Calculations on the (210) surface of zirconium niobium nitride ZrNbN in No. 129 with DFT (r2SCAN) yield an electron work function of 3.32 eV. Calculations on Hf6C5 in C2/m with DFT (r2SCAN) yield a net magnetic moment μ of 0.00 μ_B/atom. With Boltzmann equation in r2SCAN+rVV10, with Au's mass set to 107.9, we obtain for CuCdAuSiTe$_{4}$ in No. 82 (temperature: 300, mass of: Au, mass: 107.9) a share of κ$_{lat}$ due to interband phonon tunnelling at 300 K (r2SCAN, Boltzmann equation, mass substitution on one element) of 15.40 %, a four-phonon scattering fraction for heat-carrying modes at 300 K from the Boltzmann transport equation with r2SCAN and an altered atomic mass for one element of 28.5 %, a phonon MFP at 50% κ$_{L}$ accumulation at 300 K from the r2SCAN BTE with the atomic mass of one element modified of 11.2 nm, a lattice thermal conductivity along the a axis at 300 K from the Boltzmann transport equation in r2SCAN with the atomic mass of one element changed of 0.78 W/(m K), a b-axis lattice thermal conductivity at 300 K (BTE, r2SCAN) with the atomic mass of one element changed of 0.78 W/(m K) and a r²SCAN Boltzmann transport lattice thermal conductivity κ$_{lat}$ along c at 300 K with an artificial mass for one element of 0.59 W/(m K). With HSE06, with r2SCAN's spin-orbit correction, we obtain for the strontium gallium nitride Sr$_{3}$Ga$_{2}$N$_{4}$ in No. 52 (wavelength: 405, thickness: 2000, diameter: 50, bias: 3, gap: HSE06, bands: semilocal) a calculated bandgap of the photodiode absorber of 2.76 eV. With r2SCAN+rVV10, we obtain for the yttrium selenide YSe$_{2}$ in No. 71 a ΔH$_{f}$ of -1.81 eV atom⁻¹. Calculations on Ga2Ti2O7 in P21/c with r2SCANh yield a cell volume per atom of 12.4 Å3/atom. With r2SCAN with independent particles and r2SCANh's gap, at long wavelengths, we obtain for the strontium scandium telluride SrSc$_{2}$Te$_{4}$ in No. 62 (gap: own, wavelength: 589, thickness: 500) a n(0) (IPA) of 2.97 and a Δn(ω→0) in the IPA of 0.098. With PBEsol+U+V, we obtain for K2NiF4-type Sr$_{2}$CrO$_{4}$ (element: Cr) a mean U_LR of 7.11 eV, an average metal–ligand intersite Hubbard V from linear response of 1.51 eV and a d-state share of the valence band edge calculated with PBEsol+U+V of 4 %. Calculations on intermetallic MgPd$_{6}$Tl in No. 225 with DFT (r2SCAN) yield a net magnetic moment μ of 0.00 μ_B/atom. With r2SCAN+rVV10, we obtain for ordered In$_{0.125}$Ga$_{0.875}$Sb in No. 216 a net magnetic moment μ of 0.00 μ_B/atom. Calculations on the (100) surface of MnFe4Ga in P-1 with DFT (r2SCAN) yield a surface energy σ of 2.00 J/m^2. With hybrid DFT (HSE06), we obtain for Ag$_{2}$CdSiTeS$_{3}$ in No. 8 a calculated band-gap energy of 1.52 eV.